PBEsol on HSE06 geometries run on w-aluminum nitride, B_Al–Be_Al center, charge 0, spin 1/2, about C1 symmetry, nucleus: Al with 4 N at 1.86 to 1.96 Å, 1.96 Å from the atom with the most spin (remark: the isotropic part lacks core polarization) finished: isotropic hyperfine parameter a for ²⁷Al = -20.0 MHz, ²⁷Al anisotropic hyperfine constant b (A∥ = a + 2b) = 0.84 MHz
r2SCAN on HSE06 geometries run on 4H-silicon carbide, Al_Si–Cl_C center, 4H polytype, charge +1, spin 1/2, on the hexagonal site of C and the hexagonal site of Si, about Cs symmetry, nucleus: Al with 3 C at 1.91 Å and 1 Cl at 2.30 Å, part of the defect, 3.88 Å from the atom with the most spin (remark: the isotropic part lacks core polarization) finished: isotropic hyperfine parameter a for ²⁷Al = 0.80 MHz, ²⁷Al anisotropic hyperfine constant b (A∥ = a + 2b) = 0.11 MHz
r2SCAN on HSE06 geometries run on α-aluminium oxide, La_Al–La_Al center, charge -1, spin 1/2, about C1 symmetry, nucleus: Al with 6 O at 1.81 to 1.99 Å, 3.86 Å from the atom with the most spin (remark: the isotropic part lacks core polarization) finished: isotropic hyperfine parameter a for ²⁷Al = 55.9 MHz, ²⁷Al anisotropic hyperfine constant b (A∥ = a + 2b) = 1.50 MHz
DD-PBE0 on HSE06 geometries run on hexagonal La2O3 (space group P-3m1), Al on La's site next to a vacancy of O, charge -1, spin 1/2, on the O site with 4 La at a mean 2.39 Å, about Cs symmetry, nucleus: Al with 3 O at 1.84 to 1.86 Å, part of the defect, 3.93 Å from the atom with the most spin (remark: the isotropic part lacks core polarization) finished: isotropic hyperfine parameter a for ²⁷Al = 4.50 MHz, ²⁷Al anisotropic hyperfine constant b (A∥ = a + 2b) = 0.73 MHz
DD-PBE0 on HSE06 geometries run on C (carbon) (space group Fd-3m), Al_C–Mg_C center, charge +1, spin 1, about C3v symmetry, nucleus: Al with 9 C at 1.78 to 2.11 Å and 1 Mg at 2.12 Å, part of the defect, 3.63 Å from the atom with the most spin (remark: the isotropic part lacks core polarization) finished: isotropic hyperfine parameter a for ²⁷Al = -4.61 MHz, ²⁷Al anisotropic hyperfine constant b (A∥ = a + 2b) = -0.01 MHz
DD-PBE0 on HSE06 geometries run on hexagonal gallium(III) nitride, Al_Ga–Li_Ga center, charge -1, spin 1/2, about C1 symmetry, nucleus: Al with 4 N at 1.83 to 1.92 Å, part of the defect, 3.87 Å from the atom with the most spin (remark: the isotropic part lacks core polarization) finished: isotropic hyperfine parameter a for ²⁷Al = -1.28 MHz, ²⁷Al anisotropic hyperfine constant b (A∥ = a + 2b) = 0.29 MHz